Within HSE06, arsenic substituting for hafnium (As(Hf)) in monoclinic hafnium dioxide (charge 0, spin 1/2, about C1 symmetry, nucleus: Hf with 7 O at 2.03 to 2.24 Å, 3.69 Å from the atom with the most spin) (remark: this charge is never the stable one; the isotropic part lacks core polarization) is found to have a ¹⁷⁷Hf HFC principal value Aii (lowest in magnitude) of 10.4 MHz, a hafnium-177 hyperfine interaction tensor eigenvalue with the middle absolute value of 10.7 MHz and a ¹⁷⁷Hf HFC principal value Aii (greatest in magnitude) of 15.2 MHz.